Simulation summary

When tetragonal SeTeZn2 (P-4m2) is calculated with r2SCAN + spin-orbit coupling, the valence split off energy is 0.66 eV, the valence spin splitting is 0.00 meV and the conduction spin splitting is 0.00 meV.

When AgVCl6 (R-3) is calculated with DFT-HSE06, the calculated band gap is 1.26 eV.

We ran DFT-r2SCAN on Pd4SbP (Cmc21) and found that its colour CIELAB (L*) is 80, its colour CIELAB (a*) is 1, its colour CIELAB (b*) is 6 and its colour CIELAB (C*) is 6.

When BaAg2SnTeSe3 (P1) is calculated with r2SCAN+rVV10 shifted to the HSE06 gap, the refractive index at long wavelengths is 2.76, the electronic permittivity is 7.63, the refractive index at 589 nm is 3.19, the birefringence at long wavelengths is 0.255, the birefringence at 589 nm is 0.410 and the onset of direct absorption at 1 per μm is 1.74 eV.

We ran DFT-r2SCAN on Heusler AuCuZn2 (Fm-3m) and found that its absorption of a small sphere in water (400 to 700 nm) is 24 μm²/μm³ and its absorption of a small sphere in water (700 to 1350 nm) is 0.56 μm²/μm³.

When orthorhombic CaF5Pd (Immm) is calculated with DFT-r2SCAN, the electron density of states mass is 3.0 m_e, the effective density of conduction states at 300 K is 1.3e+20 per cm³, the distance to the next conduction band of its spin is 0.27 eV, the hole mass is 0.42 m_e, the hole density of states mass is 3.6 m_e and the effective density of valence states at 300 K is 1.7e+20 per cm³.

When PdC8O2N2H10I2 (P-1) is calculated with r2SCAN+rVV10, the quadrupole coupling size (O) is 8.43 MHz, the highest NQR line (O) is 2.53 MHz, the field gradient Vzz (I) is 58.6 ×10²¹ V/m², the field gradient's asymmetry (I) is 0.18, the quadrupole coupling size (I) is 974 MHz and the highest NQR line (I) is 290 MHz.

We ran DFT-r2SCAN on monoclinic Ca3Hf2N6Ta (C2/m) and found that its interband ε2 (3 eV) is 5.1 and its interband ε2 (5 eV) is 3.4.

When orthorhombic CoLa2O4 is calculated with r2SCAN+U, the distance to the next valence band of its spin is 0.20 eV.

We ran DFT-r2SCAN on monoclinic Hf2Se4Ti (C2/m) and found that its quadrupole coupling size (Ti) is 15.4 MHz and its highest NQR line (Ti) is 3.10 MHz.

When monoclinic In2La2Zn (C2/m) is calculated with DFT-r2SCAN, the magnetisation is 0.034 T and the spin polarisation at Fermi level is 33 %.

We ran DFT-r2SCAN on Sc2Mg3 (R-3m) and found that its states at the Fermi level is 0.66 per eV per atom.

We ran DFT-r2SCAN on TiV2W5 (I4/mmm) and found that its resistivity times mean free path along worst axis is 6.52 ×10⁻¹⁶ Ω m².

We ran DFT-r2SCAN on Pd3Zn2In2 (C2/m) and found that its states at the Fermi level per eV per atom of its element (Pd 4d) is 0.21, its states at the Fermi level per eV per atom of its element (Zn 3d) is 0.007, its states at the Fermi level per eV per atom of its element (In 5s) is 0.093 and its states at the Fermi level per eV per atom of its element (In 5p) is 0.42.

When monoclinic As2CaF20Xe4 (P2_1) is calculated with r2SCAN+rVV10, the hole mass (at 5° from c) is 20 m_e.

We ran DFT-r2SCAN on CaNi2H6 (P6/mmm) and found that its plasma frequency is 3.50 eV, its rms Fermi velocity is 4.37 ×10⁵ m/s, its resistivity times mean free path is 18.0 ×10⁻¹⁶ Ω m², its lowest plasma frequency is 3.45 eV, its highest plasma frequency is 3.53 eV and its resistivity times mean free path along best axis is 17.8 ×10⁻¹⁶ Ω m².